{"compound": "Al4CoLa", "space_group": "Pmma", "method": "r2SCAN", "remark": "metallic, and in good metals electrons carry most of the heat", "electronic part of the thermal conductivity at 300 K derived from the electrical resistivity via the W–F law [W m⁻¹ K⁻¹]": 12.00, "Debye average elastic wave velocity (vm) [km/s]": 4.10, "highest acoustic velocity v_max over all propagation directions [km/s]": 6.78, "min. single-crystal sound speed (all directions) [km/s]": 3.24, "polycrystalline acoustic impedance [MRayl]": 28.8, "Cahill's glass limit of the phonon thermal conductivity at 300 K [W m⁻¹ K⁻¹]": 0.96}